First-principles data

Compound, Case, Method, Remark, Distance from the Ag solute to the nearest Al atom [Å], Distance from the Ag solute to the nearest Cu atom [Å], Voronoi atomic volume of segregated Ag [Å³]
Ag substituting for Cu at the Al-terminated θ-CuAl2(001)/bilayer graphene coincidence interface, "preferred site, 1 solute/1.08 nm², 3:20 surface cells, twisted by 15°, graphene strained by 3.5% and -0.4% in plane", r2SCAN+rVV10, "an idealized interface, with no sites tried inside the graphene", 2.58, 2.69, 16.8